DFT results

r²SCAN with HSE06 band edges predicts that a Lu self-interstitial (Lu(i)) in M'-type lutetium tantalate has a ZPL energy for hole capture by the +2 charge state of 4.09 eV, a relaxation energy for hole capture in charge state +2 of 0.71 eV, a mean energy of the phonons coupled to hole capture by a centre of charge +2 of 62 meV, a classical NMP hole-capture barrier (initial charge state +2) of 4.05 eV, a luminescence band maximum for radiative capture of a hole by the defect with charge +2 of 3.38 eV and a spectral width of the emission at T = 300 K (h⁺ capture, initial q = +2) of 0.54 eV. DFT-HSE06 predicts that the (10-11) surface of La3RhO6 in R-3 (ending in half a plane of Rh over 2 O, from the bulk band edges) has an ionization energy of 4.98 eV. DFT-r2SCAN predicts that the (100) surface plane of cubic SmCu4Ag in F-43m, #216 (terminated by half a layer of Ag over 2 Cu) has a tensile surface stress τ averaged over in-plane directions of 0.7 N/m. DFT-HSE06 predicts that the (112) surface of Mg2ZnMoN4 in I-42m (ending in 3 N over Mg2ZnMo, from the bulk band edges) has an ionization energy of 6.90 eV.